- WHf2B2 (P4/mbm), keeping the Ta2WB2 lattice: r2SCAN electrical resistivity at 300 K 11 μΩ-cm
- MoW (Amm2): r2SCAN electrical resistivity at 300 K 6 μΩ-cm
- TaW4N5 (Amm2): r2SCAN electrical resistivity at 300 K 48 μΩ-cm
- PdCuY2 (Fm-3m): r2SCAN electrical resistivity at 300 K 20 μΩ-cm